Computed values

With TASK, we obtain for interstitial H near the interface of nitrided SiO2 on the polar faces of 4H-SiC (0.2 Å into the amorphous SiO2 from interface 2, the C face, (000-1), of 4H-SiC against nitrided SiO2, bonded to 1 N at charge +1, bonded to 1 C at charge -1) (remark: one site in one model; includes a wider rearrangement of the stack; its rebonding leaves an atom further out short of a bond; the same calculation in HSE06 missed its lab check) a transition level above valence band of 4H-SiC (+1/-1) of 1.10 eV.